First-principles data

With HSE06, we obtain for substitutional Au on the Al site (AuAl) in 2H-aluminum nitride (charge +2, spin 1, about C3v symmetry, nucleus: Au with 4 N at 2.07 to 2.10 Å, part of the defect, 2.09 Å from the atom with the most spin) (remark: transition-metal guests' couplings missed their lab check; the orbital term is left out, and may be large) an isotropic ¹⁹⁷Au hyperfine coupling a of -99.6 MHz and an axial ¹⁹⁷Au hyperfine coupling b (A∥ = a + 2b) of -14.5 MHz.